compound & space group & system & functional & result \\
\hline
Pb$_{4}$CdSeTe$_{4}$ & I4/mmm, No. 139 & - & LDA & theoretical energy gap 0.39 eV \\
Pb$_{4}$CdS$_{2}$Se$_{3}$ & R$\bar{3}$m, No. 166 & same cell size and shape as Pb$_{4}$MgS$_{2}$Se$_{3}$ & PBEsol & bulk modulus K 63 GPa \\